DFT results

* bare TiC(100), ordered monolayer of the thiol C4H10S (R-SH → RS* + ½ H2, R = butyl), 3.57 molecules per nm², 1 per cell: optB88-vdW on rev-vdW-DF2 geometries (remark: not checked against measurements) reaction energy per molecule (from the uncoated surface and the gas, negative if favourable) -1.25 eV
* an extra F atom in amorphous Ta36Si14N50, mean over cells, no tunneling: RPBE + harmonic transition-state theory on rescaled r²SCAN geometries and vibrations (remark: not checked against measurements; a cell of the glass isn't fully settled; the settled glass's own saddles weren't calculated, which makes the barrier unsure; a most stable site has a host atom moved to another place, and a lower one may have been missed; for H in metallic glasses such barriers are mostly above the measured ones; a learned potential made the glass; may be off by several orders of magnitude) log10 of the diffusivity in m²/s (25 °C) -50.9, log10 of the diffusivity in m²/s (100 °C) -42.0, log10 of the diffusivity in m²/s (400 °C) -26.3
* pristine Ru(0001), band of the antisymmetric C-H stretch of CH2 bonded to C and three Ru (one mode per cell) at the reacting site before the step ZnEt* → Zn* + Et* (earlier: ZnEt2 dissociates at its bond to Et), 1.0 nm² per periodic cell: GGA-PBEsol mean length of the stretching bonds 1.186 Å
* loss of one H atom from adsorbed H2O to the Mo(110) surface, leaving OH* and H*, at a C6H6 precoverage of 1.7 per nm², slab cell with a surface area of 1.75 nm²: optB88-vdW//rev-vdW-DF2 (remark: the same calculation in rev-vdW-DF2 missed its lab check on clean surfaces' barriers; any barrier to entering the layer is left out) energy of the transition state relative to the gas-phase reactant -0.20 eV
* GaAs(110) clean surface, reaction SiH3(NiPr2) → SiH3* + NiPr2* (dissociative adsorption), in-plane supercell area 1.35 nm²: RPBE//r²SCAN+rVV10 (remark: not checked against measurements) adsorption energy before reaction (negative if bound) 0.10 eV, reaction energy (from the separated reactants to the product) 1.07 eV, reaction energy (from the separated reactants to the product, at the best site found) 1.06 eV
* interstitial O in amorphous In-Ga-Zn oxide (In:Ga:Zn = 3:1:2), mean over sites: HSE06 (relaxed in HSE06) + transition-state theory with r²SCAN prefactors (remark: a learned potential made the glass; not checked against measurements; it may sooner change its charge at most sites; a lower hop is often missed) log10 of the lowest-barrier hop's rate per second (charge 0, the O-O bond passes to another pair of O, at 100 °C) -5.4, log10 of the lowest-barrier hop's rate per second (charge 0, the O-O bond passes to another pair of O, at 250 °C) -0.1, log10 of the lowest-barrier hop's rate per second (charge 0, the O-O bond passes to another pair of O, at 400 °C) 2.8
* β-Si3N4(0001) with 6.0 NH2/nm² and 6.0 NH/nm², band of the Si-N stretch of NH2 bonded to Si (mixed with the motion of the slab's own bonds; 2 modes per cell) at the reacting site after the step N-H* + Ru(EtCp)(dmpd) → N-Ru(EtCp)* + Hdmpd (dmpd = 2,4-dimethylpentadienyl), 1.5 nm² per periodic cell: r²SCAN+rVV10 (remark: such values missed their lab check in r2SCAN+rVV10; the product may have lower forms) harmonic wavenumber (intensity-weighted mean) 858 cm-1, harmonic wavenumber with D in place of H 812 cm-1
* c-BN, vacancy-silicon pair (V_N–Si_B), lowest formation energy configuration for each q: r²SCAN (remark: not checked against measurements) transition level above valence band (+1/0) 2.24 eV, pressure coefficient of the transition level's height above the valence band (+1/0) -4 meV/GPa, pressure coefficient of the transition level's depth below the conduction band (+1/0) 7 meV/GPa
* (01-12) surface of GaF3 with one extra GaF3 unit, ligand transfer F* + Hhfac → hfac* + HF, which hands hfac to the added Ga atom (originally bonded to 6 F), 2.01 nm² slab cell: r²SCAN+rVV10 (remark: this method missed its lab check on barriers; a bond has opened before the start, over an unknown barrier; a lower path may exist; a more strongly bound state lies off this path; a surface atom is also pulled from its site; the barrier may be largely the molecule's release from another site) overall barrier (largest rise from any state to a later one, desorption included) 0.92 eV
* H-Si(111) surface with each top Si atom singly terminated, etch step (*Si)3Si(OCH3) + HF(g) → (*Si)2SiF(OCH3) + *SiH (HF breaking the Si-Si back bond), A_cell = 1.15 nm²: transition-state theory on r²SCAN+rVV10 (remark: this method missed its lab check on barriers) log10 of the rate of crossing the barrier in s⁻¹ (from the gas at 1 Torr, per free site, 25 °C) -20.0, log10 of the rate of crossing the barrier in s⁻¹ (from the gas at 1 Torr, per free site, 250 °C) -10.2, log10 of the rate of crossing the barrier in s⁻¹ (from the gas at 1 Torr, per free site, 600 °C) -4.8, log10 of the rate constant of crossing the barrier in s⁻¹ (from the adsorbed state, 25 °C) -17.3, log10 of the rate constant of crossing the barrier in s⁻¹ (from the adsorbed state, 250 °C) -4.5, log10 of the rate constant of crossing the barrier in s⁻¹ (from the adsorbed state, 600 °C) 2.3
* tetragonal (P42/nmc) HfO2 with Er on 6.25% of the cation sites and compensating vacancies on 1.56% of the O sites, clamped to the polar phase's (001) plane at -2% biaxial strain, in its own lowest orientation, one quasi-random Hf30Er2O63 cell: HSE06 on r²SCAN+rVV10 geometries (remark: not checked against measurements; 4f levels left out) highest filled level relative to the polar Pca21 film's (aligned at the anions) -0.04 eV, lowest empty level relative to the polar Pca21 film's (aligned at the anions) 1.04 eV
* hydroxylated (-111) face of monoclinic-phase ZrO2 bearing 4.5 bridging OH groups per square nanometer, N atom (in C12H29N3Ta; bonded to 2 C and Ta; N-C 1.46 to 1.47 Å, N-Ta 2.02 Å) of the adsorbed product of the step O-H* + Ta(NtBu)(NEt2)3 → O-Ta(NtBu)(NEt2)2* + HNEt2, adsorption density 0.75 nm⁻²: r²SCAN+rVV10 (remark: the product may have lower forms) height above the adsorbate-free surface's top heavy atom 2.9 Å